DFT results

CoRh$_{2}$Mo$_{3}$ (No. 187), at 8 GPa / PBEsol+SOC / density of states within about 0.2 eV of the Fermi level: 0.950 states/eV per atom / largest spin moment on one atom: 0.455 μB / largest orbital moment on one atom, in size: 0.034 μB
InGa$_{3}$N$_{3}$As (No. 156) / HSE06 / density of states within about 0.2 eV of the Fermi level: 0.104 states/eV per atom
Ru$_{2}$WNbTa$_{2}$ (No. 65), at 10 GPa / r2SCAN+SOC / density of states within about 0.2 eV of the Fermi level: 0.599 states/eV per atom
BiAgOTe (No. 129) / PBEsol / density of states within about 0.2 eV of the Fermi level: 0.053 states/eV per atom
TiHf$_{3}$CN$_{2}$ (No. 107) / HSE06 / density of states within about 0.2 eV of the Fermi level: 0.375 states/eV per atom
Ni7Ge (Fm-3m), +2.4% biaxial strain in the (001) plane / r2SCAN+rVV10 / density of states within about 0.2 eV of the Fermi level: 0.897 states/eV per atom / spin polarisation near the Fermi level: -61.26 % / largest spin moment on one atom: 0.848 μB / energy relative to the unstrained cell: 9.696 meV/atom / mean in-plane stress, positive in tension: 5.678 GPa
SnCo$_{2}$Mn (No. 225), +3% biaxial strain in the (001) plane / HSE06 / density of states within about 0.2 eV of the Fermi level: 0.512 states/eV per atom / spin polarisation near the Fermi level: -59.63 % / largest spin moment on one atom: 4.167 μB; vs lab value: unstrained SnCo2Mn (L2_1, Fm-3m): ordered moment 4 μB (for Mn)
HfV4 (C2/m) / rev-vdW-DF2 / density of states within about 0.2 eV of the Fermi level: 1.371 states/eV per atom
W$_{2}$CuCoP$_{4}$ (No. 164) / HSE06 / density of states within about 0.2 eV of the Fermi level: 0.373 states/eV per atom
full-Heusler SnRu$_{2}$Zr, +1% biaxial strain in the (001) plane, other dimensions held / rev-vdW-DF2 / density of states within about 0.2 eV of the Fermi level: 0.123 states/eV per atom / energy relative to the unstrained cell: 4.684 meV/atom / mean in-plane stress, positive in tension: 4.286 GPa
MoSeTe (No. 164) / MGGAC / density of states within about 0.2 eV of the Fermi level: 0.458 states/eV per atom
Zn$_{5}$LaP (No. 123), on the lattice of LaPd5P / HSE06 / density of states within about 0.2 eV of the Fermi level: 0.391 states/eV per atom
InZnAgAu (No. 216) / HSE06 / density of states within about 0.2 eV of the Fermi level: 0.170 states/eV per atom / mean Fermi velocity: 17.21 10⁵ m/s
Fe6ZnSi (P4/mmm) / PBEsol+SOC / density of states within about 0.2 eV of the Fermi level: 0.822 states/eV per atom / largest spin moment on one atom: 2.441 μB / largest orbital moment on one atom, in size: 0.055 μB
AuTi$_{3}$N (No. 221), +3% biaxial strain in the (001) plane / r2SCAN+D3(BJ)-ATM / density of states within about 0.2 eV of the Fermi level: 0.568 states/eV per atom / spin polarisation near the Fermi level: 42.28 % / largest spin moment on one atom: 0.317 μB / energy relative to the unstrained cell: 21.19 meV/atom / mean in-plane stress, positive in tension: 9.125 GPa
SnTiTe$_{4}$ (No. 156) / HSE06 / density of states within about 0.2 eV of the Fermi level: 0.237 states/eV per atom
Pb4SiGe3 (R3m) / LDA / density of states within about 0.2 eV of the Fermi level: 0.377 states/eV per atom
WAg2 (Immm) / PBEsol+SOC / density of states within about 0.2 eV of the Fermi level: 1.054 states/eV per atom
NbGe (No. 194) / LDA / density of states within about 0.2 eV of the Fermi level: 0.883 states/eV per atom / mean Fermi velocity: 4.595 10⁵ m/s
Rh2Cu3Al3 (P-62m) / PBEsol / density of states within about 0.2 eV of the Fermi level: 0.294 states/eV per atom / shear modulus (Hill average): 56.82 GPa / Young's modulus (Hill average): 152.2 GPa / elastic constant C11: 225.9 GPa / elastic constant C12: 148.8 GPa / elastic constant C13: 99.70 GPa
CuRhTi (No. 15), +1.5% biaxial strain in the (010) plane / AM05 / density of states within about 0.2 eV of the Fermi level: 0.526 states/eV per atom
TaTiSi$_{2}$ (No. 10), on the lattice of TiTaAl2 / PBEsol / density of states within about 0.2 eV of the Fermi level: 0.799 states/eV per atom / mean Fermi velocity: 4.152 10⁵ m/s
AgAl7 (P2/m) / r2SCAN / density of states within about 0.2 eV of the Fermi level: 0.369 states/eV per atom
HgPdZr$_{4}$ (No. 123) / r2SCAN / density of states within about 0.2 eV of the Fermi level: 0.737 states/eV per atom